Simulation summary

Q: What does r2SCAN give for Mn2RuAl2Ga (I4mm)?
A: The density of states within about 0.4 eV of the Fermi level is 0.457 states/eV per atom, the spin polarisation near the Fermi level is -27.66 %, the highest zone-centre vibration of the computed cell is 382.6 cm⁻¹ and the largest spin moment on one atom is 3.262 μB.

Task: estimate the PBEsol result for MgRh6Si4 (P-6m2).
Answer: density of states within about 0.4 eV of the Fermi level 0.374 states/eV per atom, shear modulus (Hill average) 83.91 GPa, Young's modulus (Hill average) 222.9 GPa, elastic constant C11 321.0 GPa, elastic constant C12 153.6 GPa and elastic constant C13 180.2 GPa

Q: What does WC give for antiperovskite Sc3InC (Pm-3m)?
A: The density of states within about 0.4 eV of the Fermi level is 0.330 states/eV per atom.

Q: What does GAM give for Ba2Sr2Mg4Si3Ge (I4mm)?
A: The density of states within about 0.4 eV of the Fermi level is 0.174 states/eV per atom.

Task: estimate the r2SCAN result for Sc3AlN (Pm-3m).
Answer: density of states within about 0.4 eV of the Fermi level 0.436 states/eV per atom and highest zone-centre vibration of the computed cell 508.2 cm⁻¹

Q: What does PBEsol give for HfTa3Ti6Ir2 (R3m)?
A: The density of states within about 0.4 eV of the Fermi level is 0.903 states/eV per atom, the shear modulus (Hill average) is 74.25 GPa, the Young's modulus (Hill average) is 195.7 GPa, the highest zone-centre vibration of the computed cell is 412.6 cm⁻¹, the energy of mixing from Ta2Ti3Ir and Hf2Ti3Ir in the R-3m structure is 2.436 meV/atom and the Poisson's ratio (Hill average) is 0.318.

Task: estimate the PBEsol result for Cu3AuIn8 (Pm-3m).
Answer: density of states within about 0.4 eV of the Fermi level 0.320 states/eV per atom, shear modulus (Hill average) 26.50 GPa, Young's modulus (Hill average) 70.67 GPa, highest zone-centre vibration of the computed cell 172.4 cm⁻¹, Poisson's ratio (Hill average) 0.334 and longitudinal speed of sound in a polycrystal 3.524 km/s

Task: estimate the WC result for ZrAuGe (P-6m2).
Answer: density of states within about 0.4 eV of the Fermi level 0.492 states/eV per atom

Q: What does PBEsol give for Ge4AsP3 (I4mm)?
A: The density of states within about 0.4 eV of the Fermi level is 0.238 states/eV per atom, the shear modulus (Hill average) is 58.15 GPa, the Young's modulus (Hill average) is 141.8 GPa, the elastic constant C11 is 243.1 GPa, the elastic constant C12 is 27.17 GPa and the elastic constant C13 is 22.59 GPa.

Task: estimate the r2SCAN result for Ta4Cu3 (P6/mmm).
Answer: density of states within about 0.4 eV of the Fermi level 0.774 states/eV per atom

Task: estimate the vdW-DF-cx result for Zn3Al (P-1) (remark: doubtful: it relaxed to a cell whose proportions differ from the given one's by over 8%).
Answer: density of states within about 0.4 eV of the Fermi level 0.283 states/eV per atom

Q: What does HSE12s give for WAsO4 (Amm2)?
A: The density of states within about 0.4 eV of the Fermi level is 0.316 states/eV per atom.